First-principles data

According to HSE06 on r²SCAN geometries, an In atom (neighbours O at 2.05, 2.08, 2.08 and 2.21 Å; nearest metal Ga at 3.08 Å; 2.44 Å from the defect) at an O vacancy (charge +1; the missing O was bonded to 2 In and 1 Ga; nearest metals Ga at 1.8 Å, In at 2.3 Å, In at 2.4 Å, Ga at 3.2 Å and In at 3.4 Å) in low-density non-crystalline InGaZnO4 (mass density 5.24 g/cm³) (remark: a learned potential made the glass; this form is never the stable one in HSE06) has a s-projected atomic spin population (PAW sphere) of 0.005 electrons, a spin-up minus spin-down p occupancy of the atom's PAW sphere of 0.003 electrons and a d component of the site-projected spin magnetisation (PAW sphere) of 0.003 electrons.
According to HSE06 on r²SCAN geometries, a Zn atom (neighbours O at 1.89, 1.95 and 1.99 Å; nearest metal Zn at 2.58 Å; 1.8 Å from the defect) with the most spin in its sphere at an O vacancy (charge +1; the missing O was bonded to 3 In and 2 Zn; nearest metals Zn at 1.8 Å, In at 2.2 Å, In at 2.4 Å, Zn at 2.5 Å and In at 2.7 Å) in amorphous ternary oxide containing indium and zinc in a mole ratio of 1 to 2 (remark: a learned potential made the glass; it may ionize in a larger cell; this form is never the stable one in HSE06) has a s-projected atomic spin population (PAW sphere) of 0.049 electrons, a spin-up minus spin-down p occupancy of the atom's PAW sphere of 0.050 electrons and a d component of the site-projected spin magnetisation (PAW sphere) of 0.001 electrons.
At the HSE06 on r²SCAN geometries level, a Ga atom (neighbours O at 1.78, 1.84 and 1.88 Å; nearest metal Ga at 2.61 Å; 2.3 Å from the defect) at an O vacancy holding one H (charge 0; as H on metal; the missing O was bonded to 3 Ga; nearest metals Ga at 1.8 Å, Ga at 1.9 Å, Ga at 2.3 Å, Zn at 3.1 Å and Zn at 3.2 Å) in amorphous ternary oxide containing gallium and zinc in a mole ratio of 1 to 1 (remark: a learned potential made the glass; this form is never the stable one in HSE06) shows a s-projected atomic spin population (PAW sphere) of 0.038 electrons, a spin-up minus spin-down p occupancy of the atom's PAW sphere of 0.074 electrons and a d component of the site-projected spin magnetisation (PAW sphere) of 0.022 electrons.
According to r²SCAN, a Zn atom (neighbours O at 1.87 and 1.90 Å; nearest metal Zn at 2.90 Å; 1.74 Å from the defect) with the most spin in its sphere at an O vacancy (charge +1; the missing O was bonded to 1 Ga and 3 Zn; nearest metals Zn at 1.7 Å, Zn at 2.0 Å, Zn at 2.6 Å, Ga at 2.7 Å and Ga at 3.4 Å) in a-InGaZnO (In:Ga:Zn = 1:3:6) (remark: a learned potential made the glass; this form is never the stable one in HSE06) has a s-projected atomic spin population (PAW sphere) of 0.108 electrons, a spin-up minus spin-down p occupancy of the atom's PAW sphere of 0.072 electrons and a d component of the site-projected spin magnetisation (PAW sphere) of -0.002 electrons.
At the r²SCAN level, a Ga atom (neighbours O at 1.83, 1.90 and 1.90 Å; nearest metal Ga at 2.99 Å; 1.69 Å from the defect) with the most spin in its sphere at an O vacancy (charge +1; the missing O was bonded to 3 Ga; nearest metals Ga at 1.7 Å, Ga at 1.7 Å, Zn at 3.1 Å, Ga at 3.3 Å and Zn at 3.3 Å) in a-InGaZnO (In:Ga:Zn = 1:3:2) (remark: a learned potential made the glass; this form is never the stable one in HSE06) shows a s-projected atomic spin population (PAW sphere) of 0.101 electrons, a spin-up minus spin-down p occupancy of the atom's PAW sphere of 0.103 electrons and a d component of the site-projected spin magnetisation (PAW sphere) of 0.008 electrons.
At the HSE06 on r²SCAN geometries level, an In atom (neighbours O at 2.07, 2.09, 2.12, 2.17 and 2.35 Å; nearest metal Zn at 2.95 Å; 4.14 Å from the defect) at an O vacancy (charge +1; the missing O was bonded to 4 In; nearest metals In at 1.9 Å, In at 2.1 Å, In at 2.1 Å, In at 2.5 Å and Zn at 3.2 Å) in amorphous In-Ga-Zn oxide (In:Ga:Zn = 5:1:3) (remark: a learned potential made the glass; the structure isn't a minimum in HSE06; it may ionize in a larger cell; this form is never the stable one in HSE06) shows a s-projected atomic spin population (PAW sphere) of 0.003 electrons, a spin-up minus spin-down p occupancy of the atom's PAW sphere of 0.002 electrons and a d component of the site-projected spin magnetisation (PAW sphere) of 0.001 electrons.
According to HSE06 on r²SCAN geometries, an H atom (neighbours Zn at 1.75 Å (which has 3 O), Ga at 1.88 Å (4 O); nearest O at 2.55 and 2.59 Å; H at 1.77 Å) with the most spin in its sphere at an O vacancy holding two H (charge +1; as two H on metals; the missing O was bonded to 2 Ga and 1 Zn; nearest metals Zn at 1.8 Å, Ga at 1.9 Å, Ga at 2.2 Å, Ga at 3.0 Å and Ga at 3.3 Å) in amorphous Ga-Zn oxide (Ga:Zn = 2:1) (remark: a learned potential made the glass; the structure isn't a minimum in HSE06; this form is never the stable one in HSE06) has a s-projected atomic spin population (PAW sphere) of 0.195 electrons.
According to HSE06 on r²SCAN geometries, an O atom (neighbours Ga at 1.84 Å (which has 3 O), Zn at 1.89 Å (4 O), Zn at 2.01 Å (4 O), Zn at 2.41 Å (4 O); 2.44 Å from the defect) at an O vacancy (charge +1; the missing O was bonded to 1 Ga and 3 Zn; nearest metals Ga at 1.7 Å, Zn at 1.9 Å, Zn at 2.2 Å, Zn at 2.7 Å and Zn at 3.3 Å) in amorphous ternary oxide containing gallium and zinc in a mole ratio of 1 to 5 (remark: a learned potential made the glass; the structure isn't a minimum in HSE06; this form is never the stable one in HSE06) has a s-projected atomic spin population (PAW sphere) of 0.003 electrons and a spin-up minus spin-down p occupancy of the atom's PAW sphere of 0.061 electrons.
According to HSE06 on r²SCAN geometries, a Ga atom (neighbours O at 1.82, 1.83 and 1.84 Å; nearest metal Ga at 2.80 Å; 1.68 Å from the defect) at an O vacancy holding one H (charge 0; as H on metal; the missing O was bonded to 2 Ga and 1 Zn; nearest metals Ga at 1.7 Å, Ga at 1.8 Å, Zn at 2.4 Å, Ga at 2.9 Å and Ga at 3.1 Å) in amorphous ternary oxide containing gallium and zinc in a mole ratio of 5 to 1 (remark: a learned potential made the glass; this form is never the stable one in HSE06) has a s-projected atomic spin population (PAW sphere) of 0.030 electrons, a spin-up minus spin-down p occupancy of the atom's PAW sphere of 0.073 electrons and a d component of the site-projected spin magnetisation (PAW sphere) of 0.022 electrons.
According to HSE06 on r²SCAN geometries, an O atom (neighbours Zn at 1.95 Å (which has 4 O), Zn at 2.00 Å (4 O), In at 2.14 Å (3 O), In at 2.25 Å (6 O); 3.32 Å from the defect) at an O vacancy (charge +1; the missing O was bonded to 1 In, 1 Ga and 2 Zn; nearest metals In at 1.8 Å, Zn at 2.2 Å, Zn at 2.6 Å, Ga at 3.0 Å and Ga at 3.6 Å) in a-InGaZnO (In:Ga:Zn = 3:1:2) (remark: a learned potential made the glass; this form is never the stable one in HSE06) has a s-projected atomic spin population (PAW sphere) of 0.006 electrons and a spin-up minus spin-down p occupancy of the atom's PAW sphere of 0.051 electrons.
At the HSE06 on r²SCAN geometries level, an O atom (neighbours Ga at 2.01 Å (which has 4 O), In at 2.14 Å (6 O), In at 2.23 Å (5 O), In at 2.35 Å (6 O); 2.87 Å from the defect) at an O vacancy (charge +1; the missing O was bonded to 1 In, 1 Ga and 1 Zn; nearest metals Ga at 1.8 Å, In at 2.3 Å, Zn at 2.6 Å, Ga at 3.4 Å and Zn at 3.5 Å) in a-InGaZnO (In:Ga:Zn = 2:1:1) (remark: a learned potential made the glass; it may ionize in a larger cell; this form is never the stable one in HSE06) shows a s-projected atomic spin population (PAW sphere) of 0.007 electrons and a spin-up minus spin-down p occupancy of the atom's PAW sphere of 0.035 electrons.
According to LAK on r²SCAN geometries, a Zn atom (neighbours O at 1.95, 2.01, 2.05 and 2.26 Å; nearest metal Ga at 2.81 Å; 1.78 Å from the defect) at an O vacancy (charge +1; the missing O was bonded to 2 Ga and 1 Zn; nearest metals Zn at 1.8 Å, Ga at 1.8 Å, Ga at 2.3 Å, Zn at 3.5 Å and In at 3.6 Å) in amorphous In-Ga-Zn oxide (In:Ga:Zn = 1:4:1) (remark: a learned potential made the glass; this form is never the stable one in HSE06) has a s-projected atomic spin population (PAW sphere) of 0.033 electrons, a spin-up minus spin-down p occupancy of the atom's PAW sphere of 0.043 electrons and a d component of the site-projected spin magnetisation (PAW sphere) of 0.017 electrons.
At the r²SCAN level, an O atom (neighbours Ga at 1.84 Å (which has 4 O), Ga at 1.92 Å (5 O), Ga at 1.93 Å (3 O); 2.7 Å from the defect) at an O vacancy (charge +1; the missing O was bonded to 3 Ga; nearest metals Ga at 1.9 Å, Ga at 2.3 Å, Ga at 2.5 Å, Ga at 2.7 Å and Ga at 2.9 Å) in non-crystalline Ga2O3 (remark: a learned potential made the glass; the structure isn't a minimum in HSE06; this form is never the stable one in HSE06) shows a s-projected atomic spin population (PAW sphere) of 0.014 electrons and a spin-up minus spin-down p occupancy of the atom's PAW sphere of 0.050 electrons.
At the LAK on r²SCAN geometries level, a Ga atom (neighbours O at 1.86, 1.87, 1.90, 1.94 and 2.22 Å; nearest metal Ga at 3.15 Å; 4.26 Å from the defect) at an O vacancy holding one H (charge 0; as H on metal; the missing O was bonded to 3 In; nearest metals In at 1.9 Å, In at 2.1 Å, Ga at 3.2 Å, In at 3.3 Å and In at 3.5 Å) in amorphous ternary oxide containing indium and gallium in a mole ratio of 1 to 1 (remark: a learned potential made the glass; it may ionize in a larger cell; this form is never the stable one in HSE06) shows a s-projected atomic spin population (PAW sphere) of 0.005 electrons, a spin-up minus spin-down p occupancy of the atom's PAW sphere of 0.005 electrons and a d component of the site-projected spin magnetisation (PAW sphere) of 0.002 electrons.
At the LAK on r²SCAN geometries level, an O atom (neighbours Ga at 1.87 Å (which has 3 O), Zn at 1.95 Å (4 O), Zn at 2.07 Å (4 O), In at 2.31 Å (6 O); 3.16 Å from the defect) at an O vacancy (charge +1; the missing O was bonded to 1 Ga and 2 Zn; nearest metals Ga at 1.8 Å, Zn at 2.0 Å, Zn at 2.4 Å, Zn at 3.5 Å and Zn at 3.7 Å) in amorphous In-Ga-Zn oxide (In:Ga:Zn = 1:1:2) (remark: a learned potential made the glass; this form is never the stable one in HSE06) shows a s-projected atomic spin population (PAW sphere) of 0.005 electrons and a spin-up minus spin-down p occupancy of the atom's PAW sphere of 0.053 electrons.
At the LAK on r²SCAN geometries level, an O atom (neighbours Ga at 1.84 Å (which has 3 O), Zn at 1.92 Å (4 O), Zn at 2.16 Å (4 O); 3.21 Å from the defect) at an O vacancy (charge +1; the missing O was bonded to 1 Ga and 3 Zn; nearest metals Ga at 1.6 Å, Zn at 2.3 Å, Zn at 2.4 Å, Zn at 2.5 Å and Ga at 3.5 Å) in amorphous ternary oxide containing gallium and zinc in a mole ratio of 1 to 2 (remark: a learned potential made the glass; this form is never the stable one in HSE06) shows a s-projected atomic spin population (PAW sphere) of 0.005 electrons and a spin-up minus spin-down p occupancy of the atom's PAW sphere of 0.064 electrons.